First-principles data

ordered In0.25Al0.75As (space group P-43m), H interstitial (H_i), ordered alloy, chemical potentials referenced to the elemental phases
functional: rev-vdW-DF2 with HSE06 band edges
remark: a lower state may be missing; not checked against measurements
defect formation energy E^f for a mid-gap Fermi level: 1.14 eV
stable charge state q at midgap EF: -1 e

Ga7AlAs8 (space group F-43m), Nb on Ga's site, an ordered alloy, on the 4a site with 4 As neighbours at a mean 2.46 Å, with the pure elements as reservoirs
functional: HSE
remark: a hybrid suits this metal reservoir poorly; not checked against measurements
defect formation energy E^f for a mid-gap Fermi level: 1.74 eV
stable charge state q at midgap EF: 0.00 e
formation energy in the +1 charge state with the Fermi level at the valence band maximum: 1.41 eV
formation energy in the 0 charge state with the Fermi level at the valence band maximum: 1.74 eV

ordered Mg0.25Zn0.75Se (space group P-43m), Li replacing Zn (Li_Zn), ordered alloy, chemical potentials referenced to the elemental phases
functional: r2SCAN with HSE06 band edges
remark: not checked against measurements
defect formation energy E^f for a mid-gap Fermi level: -0.36 eV
stable charge state q at midgap EF: -1 e

ordered Mg0.5Zn0.5Se (space group P-4m2), Sr replacing Zn (Sr_Zn), ordered alloy, chemical potentials referenced to the elemental phases
functional: r2SCAN+rVV10 with HSE06 band edges
remark: not converged with the cell's size; not checked against measurements
defect formation energy E^f for a mid-gap Fermi level: -1.72 eV
stable charge state q at midgap EF: 0.00 e

ordered Ga0.75Al0.25P (space group P-43m), Mo replacing Al (Mo_Al), ordered alloy, chemical potentials referenced to the elemental phases
functional: HSE
remark: a hybrid suits this metal reservoir poorly; not checked against measurements
defect formation energy E^f for a mid-gap Fermi level: 2.91 eV
stable charge state q at midgap EF: 0.00 e
formation energy in the +1 charge state with the Fermi level at the valence band maximum: 1.87 eV
formation energy in the 0 charge state with the Fermi level at the valence band maximum: 2.91 eV
formation energy in the -1 charge state with the Fermi level at the valence band maximum: 4.50 eV

BiSbTe3 (space group P2/m), B on Sb's site, an ordered alloy, with the pure elements as reservoirs
functional: r2SCAN+rVV10 with HSE06 band edges
remark: an unsure finite-size correction; not checked against measurements
defect formation energy E^f for a mid-gap Fermi level: 1.98 eV
stable charge state q at midgap EF: 0.00 e

ordered inverse spinel zinc orthostannate (space group P4122), C replacing Sn (C_Sn), using elemental reference phases for the atomic chemical potentials
functional: rev-vdW-DF2 with HSE06 band edges
remark: not checked against measurements
defect formation energy E^f for a mid-gap Fermi level: 3.27 eV
stable charge state q at midgap EF: 0.00 e

zinc-blende gallium phosphide (space group F-43m), Ir replacing Ga (Ir_Ga), using elemental reference phases for the atomic chemical potentials
functional: HSE
remark: a hybrid suits this metal reservoir poorly; not checked against measurements
defect formation energy E^f for a mid-gap Fermi level: 1.75 eV
stable charge state q at midgap EF: 0.00 e
formation energy in the +2 charge state with the Fermi level at the valence band maximum: 1.13 eV
formation energy in the +1 charge state with the Fermi level at the valence band maximum: 1.21 eV
formation energy in the 0 charge state with the Fermi level at the valence band maximum: 1.75 eV
formation energy in the -1 charge state with the Fermi level at the valence band maximum: 3.08 eV

ScAl7N8 (space group Cm), Li on Sc's site, an ordered alloy, with the pure elements as reservoirs
functional: HSE
remark: a hybrid suits this metal reservoir poorly; not checked against measurements
defect formation energy E^f for a mid-gap Fermi level: 4.33 eV
stable charge state q at midgap EF: -2 e
formation energy in the +3 charge state with the Fermi level at the valence band maximum: 4.81 eV
formation energy in the +1 charge state with the Fermi level at the valence band maximum: 5.63 eV
formation energy in the 0 charge state with the Fermi level at the valence band maximum: 6.38 eV
formation energy in the -1 charge state with the Fermi level at the valence band maximum: 7.69 eV

Mg3CdTe4 (space group P-43m), Ru on Mg's site, an ordered alloy, with the pure elements as reservoirs
functional: r2SCAN+rVV10 with HSE06 band edges
remark: not checked against measurements
defect formation energy E^f for a mid-gap Fermi level: 4.21 eV
stable charge state q at midgap EF: 0.00 e

ordered AlSb0.125As0.875 (space group F-43m), Ru interstitial (Ru_i), ordered alloy, chemical potentials referenced to the elemental phases
functional: rev-vdW-DF2 with HSE06 band edges
remark: a lower state may be missing; not checked against measurements
defect formation energy E^f for a mid-gap Fermi level: 2.25 eV
stable charge state q at midgap EF: 1 e

rhombohedral LAO, Ti replacing Al (Ti_Al), using elemental reference phases for the atomic chemical potentials
functional: r2SCAN with HSE06 band edges
remark: not checked against measurements
defect formation energy E^f for a mid-gap Fermi level: -0.69 eV
stable charge state q at midgap EF: 1 e

cubic yttria (space group Ia-3), Ru replacing Y (Ru_Y), substitutional 8a site bonded to 6 O, mean bond length at the site 2.28 Å, chemical-potential limit that minimises the formation energy, μ_Ru − μ_Ru(elemental) = 0 eV, μ_Y − μ_Y(elemental) = -6.74 eV
functional: r2SCAN with HSE06 band edges
remark: not checked against measurements
defect formation energy E^f for a mid-gap Fermi level: 1.41 eV

orthorhombic antimony triselenide (space group Pnma), Sc replacing Sb (Sc_Sb), 4c Wyckoff site, 5 Se neighbors at an average of 2.84 Å, chemical potentials referenced to the elemental phases (Δμi = 0)
functional: r2SCAN+rVV10 with HSE06 band edges
remark: not checked against measurements
defect formation energy E^f for a mid-gap Fermi level: -3.60 eV
stable charge state q at midgap EF: 0.00 e

HfSiO4 (hafnium silicate) (space group I41/amd), Ba replacing Si (Ba_Si), using elemental reference phases for the atomic chemical potentials
functional: r2SCAN with HSE06 band edges
remark: not converged with the cell's size; not checked against measurements
defect formation energy E^f for a mid-gap Fermi level: 8.71 eV
stable charge state q at midgap EF: -2 e

ordered Ga0.5Al0.5Sb (space group P-4m2), Hf replacing Ga (Hf_Ga), ordered alloy, chemical potentials referenced to the elemental phases
functional: rev-vdW-DF2 with HSE06 band edges
remark: not checked against measurements
defect formation energy E^f for a mid-gap Fermi level: 1.45 eV
stable charge state q at midgap EF: 1 e